Calculated properties

At the OFR2 level, a neutral Ta-on-Nb antisite (Ta<sub>Nb</sub>) (site 2 of 3) in tetragonal TaNb<sub>6</sub> (I4/mmm) (cell size N<sub>atoms</sub> = 35) shows an electronic density of states near the Fermi level (within about 0.4 eV) of 1.429 states/eV per atom.